compound & functional & remark & d(Mo–C) at the transition state for the bond being cleaved [angstrom] & net Bader charge of the adsorbate at the transition state [e] & ZPE difference between transition state and initial state [eV] \\
\hline
the reaction Mo(Cp)* → Mo* + (Cp)* on Si-terminated Mo5Si3(110) & rev-vdW-DF2 & the saddle has no imaginary mode on a rigid slab; a much lower path may exist & 3.42 & -1.31 & -0.07 \\